Calculated properties

formula & functional & shortest C–Ru bond length between adsorbate and surface [angstrom] & longest C-C bond length in the adsorbate [angstrom] & maximum C-H bond length within the adsorbate [angstrom] \\
\hline
CCHCHCHC/Ru(10-11) adsorption system & rev-vdW-DF2 & 2.00 & 1.45 & 1.10 \\